First-principles data

Crystal, Space group, Case, Method, Density of states within about 0.4 eV of the Fermi energy [states/eV per atom]
Ge4IrLa2Pd3, "P4mm, #99", "zinc substituting for germanium (ZnGe) (next to 2 Ir and 2 Pd), 12.5% Zn", SCAN, 0.591